{"formula": "La3RhAl3Sn2", "sg": "P31m", "case": "Sb atom occupying a Sn lattice site (Sb_Sn), 1/6 substitution", "xc": "r2SCAN+SOC", "density of states within about 0.4 eV of the Fermi level [states/eV per atom]": 0.451}
{"formula": "Pt5Au", "sg": "P4/mmm", "case": "Al atom occupying a Pt lattice site (Al_Pt) (site 3 of 3), 1/20 substitution", "xc": "r2SCAN", "density of states within about 0.4 eV of the Fermi level [states/eV per atom]": 1.094}
{"formula": "CaYS2", "sg": "P6_3/mmc", "case": "Sr atom occupying a Ca lattice site (Sr_Ca), 1/8 substitution", "xc": "optB86b-vdW", "density of states within about 0.4 eV of the Fermi level [states/eV per atom]": 0.354}
{"formula": "La2YSb2", "sg": "P4/mbm", "case": "neutral La vacancy, 30-atom cell", "xc": "r2SCAN+SOC", "density of states within about 0.4 eV of the Fermi level [states/eV per atom]": 0.738}